Calculated properties

LDA gives the polar Pca2₁ phase of Hf0.5Zr0.5O2 with 6.25 cat.% Sc and compensating vacancies on 1.56% of O sites (Hf15Zr15Sc2O63 SQS (one configuration), (001) film strained biaxially by -2%, collective polarization reversal, anions crossing the cation planes, Pbcm-mediated) (remark: the same calculation in r2SCAN+rVV10 missed its lab check; real films switch at far lower fields) a theoretical intrinsic coercivity from the steepest slope of the polarization-reversal path, forward of 20.4 MV/cm and an Ec,int from the path's maximum slope, backward direction of 20.1 MV/cm. r²SCAN+rVV10 gives wurtzite AlN with 25% Ca and 25% Si on the cation sublattice (stress-free, one Al24Ca12Si12N48 SQS, homogeneous ferroelectric reversal along the path through the layered-hexagonal nonpolar reference) (remark: this method missed its lab check; real films switch at far lower fields) a theoretical intrinsic coercivity from the steepest slope of the polarization-reversal path, forward of 48.8 MV/cm and an Ec,int from the path's maximum slope, backward direction of 38.3 MV/cm. PBEsol predicts that Si-substituted Pca2₁ Hf0.5Zr0.5O2, 3.12% of cation sites (zero pressure, single Zr16Hf15SiO64 SQS realization, uniform (no nucleation or domain walls) switching through the tetragonal phase) (remark: the same calculation in r2SCAN+rVV10 missed its lab check; real films switch at far lower fields) has a theoretical intrinsic coercivity from the steepest slope of the polarization-reversal path, forward of 10.0 MV/cm and an Ec,int from the path's maximum slope, backward direction of 9.1 MV/cm. r2SCAN gives Te-substituted Pca2₁ Hf0.5Zr0.5O2, 3.12% of cation sites (zero pressure, single Zr16Hf15TeO64 SQS realization, uniform (no nucleation or domain walls) switching through the tetragonal phase) (remark: the same calculation in r2SCAN+rVV10 missed its lab check; real films switch at far lower fields) a theoretical intrinsic coercivity from the steepest slope of the polarization-reversal path, forward of 17.8 MV/cm and an Ec,int from the path's maximum slope, backward direction of 16.8 MV/cm.